crystal; case; theory; remark; theoretical intrinsic coercivity from the steepest slope of the polarization-reversal path, forward [MV/cm]; E_c,int from the path's maximum slope, backward direction [MV/cm]
polar o-phase of HfO2 (space group Pca2_1) doped with W at 6.25% of cation sites and charge-balanced by vacancies on 3.12% of cation sites; at zero stress, one Hf29W2O64 SQS realization, spatially uniform switching, roles of polar and spacer layers exchanged; DFT-LDA; "the same calculation in r2SCAN+rVV10 missed its lab check; real films switch at far lower fields"; 18.5; 17.9
wurtzite GaN with Sr on 8.33% of the cation sites and Ti on 8.33% of the cation sites; stress-free, one quasi-random Ga40Sr4Ti4N48 cell, uniform polarization reversal through the layered hexagonal structure; DFT-LDA; "the same calculation in r2SCAN+rVV10 missed its lab check; real films switch at far lower fields"; 36.0; 35.8
polar orthorhombic (Pca21) Hf0.5Zr0.5O2 with Y on 6.25% of the cation sites and compensating vacancies on 1.56% of the O sites; (111) film at -3% biaxial strain, one quasi-random Hf15Zr15Y2O63 cell, uniform polarization reversal through the tetragonal structure; r2SCAN meta-GGA; "the same calculation in r2SCAN+rVV10 missed its lab check; real films switch at far lower fields"; 7.0; 4.8
Hf0.5Zr0.5O2 in the polar orthorhombic Pca2_1 phase; zero stress, single Hf16Zr16O64 SQS, homogeneous polarization switching via Pbcm, O ions crossing the cation planes; r2SCAN meta-GGA; "the same calculation in r2SCAN+rVV10 missed its lab check; real films switch at far lower fields"; 16.5; 16.4
In-doped wurtzite Al0.75Sc0.25N with In on 2.08% of cation sites; zero external stress, single Al35Sc12InN48 SQS cell, concerted ferroelectric switching via layered hexagonal geometry; r2SCAN meta-GGA; "the same calculation in r2SCAN+rVV10 missed its lab check; real films switch at far lower fields"; 19.4; 18.4
Sc-doped wurtzite AlN with Sc on 41.7% of cation sites, filling adjacent (0001) planes one after another; stress-free Al28Sc20N48 supercell, coherent polarization reversal via the layered hexagonal structure; DFT-LDA; "the same calculation in r2SCAN+rVV10 missed its lab check; real films switch at far lower fields"; 8.3; 9.6
Mg/Hf co-substituted wurtzite AlN with cation-site fractions of 4.17% Mg and 4.17% Hf; zero external stress, single Al44Mg2Hf2N48 SQS cell, concerted ferroelectric switching via layered hexagonal geometry; r2SCAN meta-GGA; "the same calculation in r2SCAN+rVV10 missed its lab check; real films switch at far lower fields"; 27.4; 26.9
Y-doped wurtzite Al0.83Sc0.17N with Y on 8.33% of cation sites; zero external stress, single Al36Sc8Y4N48 SQS cell, concerted ferroelectric switching via layered hexagonal geometry; GGA-PBEsol; "the same calculation in r2SCAN+rVV10 missed its lab check; real films switch at far lower fields"; 15.9; 15.8
calcium-doped HfO2 in the polar Pca2_1 phase, Ca on 3.12% of cation sites with compensating V_O on 1.56% of O sites; (111) epitaxial film, biaxial strain of -1%, alloy modelled by one Hf31CaO63 SQS, spatially uniform switching by oxygen transit through the metal planes, via Pbcm; DFT-LDA; "the same calculation in r2SCAN+rVV10 missed its lab check; real films switch at far lower fields"; 21.5; 19.9
magnesium-doped HfO2 in the polar Pca2_1 phase, Mg on 3.12% of cation sites with compensating V_O on 1.56% of O sites; (111) epitaxial film, biaxial strain of 0%, alloy modelled by one Hf31MgO63 SQS, spatially uniform switching by oxygen transit through the metal planes, via Pbcm; r2SCAN meta-GGA; "the same calculation in r2SCAN+rVV10 missed its lab check; real films switch at far lower fields"; 18.7; 18.0
polar orthorhombic (Pca21) Hf0.5Zr0.5O2 with Ni on 9.38% of the cation sites and compensating vacancies on 4.69% of the O sites; stress-free, one quasi-random Zr15Hf14Ni3O61 cell, uniform polarization reversal with oxygen crossing the cation planes, through Pbcm; r2SCAN meta-GGA; "the same calculation in r2SCAN+rVV10 missed its lab check; real films switch at far lower fields"; 23.3; 12.1
calcium-doped ZrO2 in the polar Pca2_1 phase, Ca on 6.25% of cation sites with compensating V_O on 3.12% of O sites; at zero stress, one Zr30Ca2O62 SQS realization, spatially uniform switching, roles of polar and spacer layers exchanged; r2SCAN meta-GGA; "the same calculation in r2SCAN+rVV10 missed its lab check; the polar phase is strongly distorted; includes an atom's hop to another site; real films switch at far lower fields"; 9.1; 5.5
Lu-doped wurtzite Ga0.75Sc0.25N with Lu on 16.7% of cation sites; zero external stress, single Ga28Sc12Lu8N48 SQS cell, concerted ferroelectric switching via layered hexagonal geometry; GGA-PBEsol; "the same calculation in r2SCAN+rVV10 missed its lab check; real films switch at far lower fields"; 13.1; 13.6
wurtzite Al0.67Sc0.33N with Ga on 8.33% of the cation sites; (0001) film at +3% biaxial strain, one quasi-random Al28Sc16Ga4N48 cell, uniform polarization reversal through the layered hexagonal structure; DFT-LDA; "the same calculation in r2SCAN+rVV10 missed its lab check; real films switch at far lower fields"; 6.8; 6.6
polar orthorhombic (Pca21) ZrO2 with Sc on 12.5% of the cation sites and Ta on 12.5% of the cation sites; stress-free, one quasi-random Zr24Sc4Ta4O64 cell, uniform polarization reversal with oxygen crossing the cation planes, through Pbcm; DFT-LDA; "the same calculation in r2SCAN+rVV10 missed its lab check; real films switch at far lower fields"; 16.3; 15.3
Ce-doped polar orthorhombic Hf0.5Zr0.5O2 (Pca2₁) with Ce on 6.25% of cation sites; uniform switching through the tetragonal structure, (001) film, ε_biax = -1%, one quasirandom Hf15Zr15Ce2O64 cell; r²SCAN+rVV10; "this method missed its lab check; real films switch at far lower fields"; 12.6; 12.1
ZrO2 in the polar orthorhombic Pca2_1 structure with La replacing 6.25% and Ge replacing 3.12% of the cations, charge-balanced by vacancies on 1.56% of the O sites; stress-free, single Zr29La2GeO63 special quasirandom structure, collective polarization reversal through the nonpolar tetragonal intermediate; r²SCAN+rVV10; "this method missed its lab check; probably an upper bound; real films switch at far lower fields"; 8.1; 5.8
Zr-doped polar orthorhombic HfO2 (Pca2₁) with Zr on 75% of cation sites; stress-free, single Zr24Hf8O64 special quasirandom structure, collective polarization reversal through the nonpolar tetragonal intermediate; GGA-PBEsol; "the same calculation in r2SCAN+rVV10 missed its lab check; real films switch at far lower fields"; 12.4; 12.4
Li/Ga co-substituted wurtzite ZnO with cation-site fractions of 8.33% Li and 8.33% Ga; zero external stress, single Zn40Li4Ga4O48 SQS cell, concerted ferroelectric switching via layered hexagonal geometry; r2SCAN meta-GGA; "the same calculation in r2SCAN+rVV10 missed its lab check; real films switch at far lower fields"; 15.4; 14.3
Hf0.5Zr0.5O2 in the polar orthorhombic Pca2_1 structure with La replacing 6.25% and Ge replacing 3.12% of the cations, charge-balanced by vacancies on 1.56% of the O sites; at zero stress, one Zr15Hf14La2GeO63 SQS realization, spatially uniform switching, roles of polar and spacer layers exchanged; r2SCAN meta-GGA; "the same calculation in r2SCAN+rVV10 missed its lab check; includes an atom's hop to another site; real films switch at far lower fields"; 19.4; 10.8
polar orthorhombic (Pca21) ZrO2 with La on 3.12% of the cation sites and Nb on 3.12% of the cation sites; zero stress, single Zr30LaNbO64 SQS, homogeneous polarization switching via Pbcm, O ions crossing the cation planes; DFT-LDA; "the same calculation in r2SCAN+rVV10 missed its lab check; real films switch at far lower fields"; 14.4; 14.9
Ti-doped polar orthorhombic ZrO2 (Pca2₁) with Ti on 18.8% of cation sites; zero stress, single Zr26Ti6O64 SQS, homogeneous polarization switching via Pbcm, O ions crossing the cation planes; r2SCAN meta-GGA; "the same calculation in r2SCAN+rVV10 missed its lab check; real films switch at far lower fields"; 11.3; 11.6
lanthanum-doped HfO2 in the polar Pca2_1 phase, La on 6.25% of cation sites with compensating V_O on 1.56% of O sites; zero stress, single Hf30La2O63 SQS, homogeneous polarization switching via Pbcm, O ions crossing the cation planes; r2SCAN meta-GGA; "the same calculation in r2SCAN+rVV10 missed its lab check; real films switch at far lower fields"; 18.5; 18.2
barium-doped HfO2 in the polar Pca2_1 phase, Ba on 3.12% of cation sites with compensating V_O on 1.56% of O sites; (111) epitaxial film, biaxial strain of 0%, alloy modelled by one Hf31BaO63 SQS, spatially uniform switching by oxygen transit through the metal planes, via Pbcm; r2SCAN meta-GGA; "the same calculation in r2SCAN+rVV10 missed its lab check; real films switch at far lower fields"; 20.6; 18.9